Simulation summary

S incorporated on the N sublattice (SN) (site 1 of 8) in Ge5HfN8 (Pm) (1 out of 16) was studied in PBE, where its unit-cell parameter a equals 8.295 angstrom, its lattice parameter b equals 3.210 angstrom, its lattice constant c equals 8.426 angstrom, its average of the 3 shortest interatomic distances from the doping site equals 2.272 angstrom and its volume change per atom equals 5.511 %.
Within PBE+D3(BJ), Si substituting for Ga in InGaSeTe (P-6m2) (under -0.5% of biaxial strain in the (0001) plane (on the ordered crystal's own axes), 1 in 8) is found to have a unit-cell parameter a of 4.024 angstrom, a lattice constant c of 16.69 angstrom, an average of the 4 shortest interatomic distances from the doping site of 2.414 angstrom and a volume change per atom of -0.309 %.
The (11-20) facet of InAlO3 (R3c) (5.2 Å thick film) was studied in PBE, where its CBM depth below vacuum equals 4.84 eV.
Within MACE-MPA-0 (machine-learned potential), HfZrO4 (Pc) is found to have a volume of 11.5 Å3/atom.
Within PBEsol, a sheet of TiS2 is found to have a unit-cell parameter a of 3.352 angstrom and a vertical distance between the top and bottom atoms of 2.845 angstrom.
The (010) surface of Al4PAsSb2 (Cm) (10.4 Å film) was studied in LDA, where its ionization potential (IP) equals 5.05 eV.
Within LDA, the (11-20) facet of MoN (P63/mmc) (4.2 Å thick film) is found to have a mean distance to the closest neighbouring atom of 2.044 angstrom, a film thickness (nucleus to nucleus) of 2.673 angstrom and a shortest interatomic distance of 2.017 angstrom.
Within HSE06@PBE, a (11-20) film of CsBiF6 (about 8 Å thick, with H for the outermost F) is found to have a computed minimum direct band gap of 5.524 eV.
Within LAK, a free-standing 2D crystal of HfS2 is found to have an ionization potential (IP) of 6.89 eV.
Within HSE06@PBE, the (10-10) facet of GaF3 (R-3c) (7.2 Å thick film) is found to have a computed minimum direct band gap of 5.914 eV. As measured, bulk GaF3 (rhombohedral, R-3c) has a band gap of 9.6 eV.
Within r2SCAN, Ti3VSi8 (C222) is found to have a DOS near EF (about ±0.4 eV) of 0.287 states/eV per atom.
The (110) facet of La3PTe2 (I4/mmm) (6.3 Å thick film) was studied in PBEsol, where its mean distance to the closest neighbouring atom equals 2.970 angstrom, its film thickness (nucleus to nucleus) equals 3.694 angstrom and its shortest interatomic distance equals 2.833 angstrom.